r²SCAN+rVV10 predicts that face-centered cubic Pt (100) grown on scheelite-type SrZnF₄ (001) has a shortest film–substrate distance of 2.37 angstrom and a potential step due to the interface dipole of 0.817 eV.
r²SCAN+rVV10 with HSE06 band edges predicts that monoclinic La₂Si₂O₇ (001) on 4H-CdBr₂ (0001) [4H polytype] has a valence band offset ΔEv (positive if lower in CdBr₂) of 0.369 eV and a conduction band offset ΔEc (positive if lower in CdBr₂) of 3.43 eV.
r²SCAN+rVV10 predicts that tetragonal ZnSiAs₂ (110) grown on tetragonal MgAs₄ (100) has a work of separation W_sep of 0.780 J/m^2, a shortest film–substrate distance of 2.34 angstrom and a potential step due to the interface dipole of 0.215 eV.
r²SCAN+rVV10 gives R-3m LiRhO2(0001) on Pa-3 SrN2O6(111) a work of separation W_sep of 0.389 J/m^2, a shortest film–substrate distance of 1.97 angstrom and a potential step due to the interface dipole of -1.90 eV.